Computed values

* Zn2Si2P2SbAs in P1: DFT-PBEsol (remark: doubtful) mean electronic relative permittivity 13.22, long-wavelength refractive index (mean over directions) 3.636
* RbKTl2S2 in Pm: DFT-PBEsol mean electronic relative permittivity 5.752, long-wavelength refractive index (mean over directions) 2.398